Simulation summary

* amorphous phase of InGaZnO4 (270 K/ps quench), In atom (bonded to 6 O; 3.80 Å from the defect) at an O vacancy (charge +2; the missing O was bonded to 1 In, 2 Ga and 1 Zn; nearest metals Ga at 2.1 Å, In at 2.2 Å, Ga at 2.3 Å, Zn at 2.4 Å and Ga at 3.6 Å): LAK on r²SCAN geometries (remark: such values missed their lab check, which had only other elements; a learned potential made the glass) ¹¹⁵In nuclear quadrupole coupling constant (C_Q) -254 MHz